the reaction NbOF3(g) → NbF3(g) + O(g) was studied in B2GP-PLYP-D3(BJ)//ωB97X-D3(BJ) (remark: not checked against measurements; a ground state's spin is unsure), where its 0 K bond dissociation energy equals 7.93 eV.
the gas-phase dissociation HfCl(OEt) → Hf(OEt) + Cl was studied in r²SCAN-D4//ωB97X-D3(BJ) (remark: not checked against measurements; the spin-orbit correction may lower a closed shell slightly too much), where its 0 K bond dissociation energy equals 5.28 eV.
Within CCSD(T)//ωB97X-D3(BJ), the gas-phase dissociation GeH3(NHMe) → GeH3 + NHMe (remark: not checked against measurements) is found to have a 0 K bond dissociation energy of 3.31 eV.
the gas-phase dissociation MgMeCl → MgMe + Cl was studied in ωB97M-V//ωB97X-D3(BJ) (remark: not checked against measurements), where its 0 K bond dissociation energy equals 4.97 eV.
Within PBE0-D3(BJ)//ωB97X-D3(BJ), the reaction GaH(NH3)(g) → Ga(NH3)(g) + H(g) (remark: not checked against measurements) is found to have a 0 K bond dissociation energy of 2.71 eV.
Within r²SCAN-D4//ωB97X-D3(BJ), the gas-phase dissociation Ru(PMe3) → Ru + PMe3 (remark: not checked against measurements; an atom's spin-orbit lowering may be too small) is found to have a 0 K bond dissociation energy of 1.55 eV.
gas-phase SiOF(OH) fragmentation yielding SiOF and OH was studied in B2GP-PLYP-D3(BJ)//ωB97X-D3(BJ) (remark: not checked against measurements), where its 0 K bond dissociation energy equals 5.28 eV.
Within PBE0-D3(BJ)//ωB97X-D3(BJ), the reaction GeH3(CF3)(g) → GeH2(CF3)(g) + H(g) (remark: not checked against measurements) is found to have a 0 K bond dissociation energy of 3.49 eV.
the gas-phase dissociation SbCl2(OEt) → SbCl2 + OEt was studied in r²SCAN-D4//ωB97X-D3(BJ) (remark: not checked against measurements; a structure keeps a stray imaginary mode), where its 0 K bond dissociation energy equals 2.92 eV.
Within r²SCAN-D4//ωB97X-D3(BJ), the reaction AlBr2I(g) → AlBrI(g) + Br(g) (remark: not checked against measurements) is found to have a 0 K bond dissociation energy of 4.09 eV.
Within r²SCAN-D4//ωB97X-D3(BJ), the reaction TiCl(NH3)(g) → Ti(NH3)(g) + Cl(g) (remark: not checked against measurements; a ground state's spin is unsure) is found to have a 0 K bond dissociation energy of 5.32 eV.
the reaction CH2Cl2(g) → CH2Cl(g) + Cl(g) was studied in CCSD(T)//ωB97X-D3(BJ) (remark: not checked against measurements), where its 0 K bond dissociation energy equals 3.31 eV.
gas-phase W(NH2)2 fragmentation yielding W(NH2) and NH2 was studied in B2GP-PLYP-D3(BJ)//ωB97X-D3(BJ) (remark: not checked against measurements; a ground state's spin is unsure), where its 0 K bond dissociation energy equals 3.97 eV.
the reaction MoCl2Br(g) → MoCl2(g) + Br(g) was studied in CCSD(T)//ωB97X-D3(BJ) (remark: not checked against measurements), where its 0 K bond dissociation energy equals 3.31 eV.
the gas-phase dissociation Se(vinyl) → Se + C2H3 was studied in r²SCAN-D4//ωB97X-D3(BJ) (remark: not checked against measurements), where its 0 K bond dissociation energy equals 3.21 eV.
Within B2GP-PLYP-D3(BJ)//ωB97X-D3(BJ), the reaction TaHF(g) → TaF(g) + H(g) (remark: not checked against measurements; a ground state's spin is unsure; spin-contaminated) is found to have a 0 K bond dissociation energy of 2.74 eV.
the reaction AsH2(g) → AsH(g) + H(g) was studied in ωB97M-V//ωB97X-D3(BJ) (remark: not checked against measurements), where its 0 K bond dissociation energy equals 2.93 eV.
Within PBE0-D3(BJ)//ωB97X-D3(BJ), the gas-phase dissociation EtPO3H2 → PO(OH)2 + C2H5 (parent molecule: ethylphosphonic acid) (remark: not checked against measurements) is found to have a 0 K bond dissociation energy of 3.73 eV.
Within CCSD(T)//ωB97X-D3(BJ), the gas-phase dissociation AsH(vinyl) → AsH + C2H3 (remark: not checked against measurements) is found to have a 0 K bond dissociation energy of 2.94 eV.
the gas-phase dissociation GeMe3(OMe) → GeMe3 + OCH3 was studied in ωB97M-V//ωB97X-D3(BJ) (remark: not checked against measurements), where its 0 K bond dissociation energy equals 3.97 eV.
the reaction AlF3(g) → AlF2(g) + F(g) was studied in ωB97M-V//ωB97X-D3(BJ) (remark: not checked against measurements), where its 0 K bond dissociation energy equals 6.64 eV.
Within ωB97M-V//ωB97X-D3(BJ), gas-phase C2H3 fragmentation yielding CH2 and CH (parent molecule: vinyl radical) (remark: not checked against measurements) is found to have a 0 K bond dissociation energy of 7.05 eV.
Within B2GP-PLYP-D3(BJ)//ωB97X-D3(BJ), the gas-phase dissociation Ru(tBu-dad) → Ru + tBu-dad (tBu-dad: 1,4-di-tert-butyl-1,4-diazabutadiene) (remark: not checked against measurements; a ground state's spin is unsure; an atom's spin-orbit lowering may be too small) is found to have a 0 K bond dissociation energy of 2.51 eV.
Within ωB97M-V//ωB97X-D3(BJ), gas-phase WCl4(OH) fragmentation yielding WCl4 and OH (remark: not checked against measurements) is found to have a 0 K bond dissociation energy of 3.45 eV.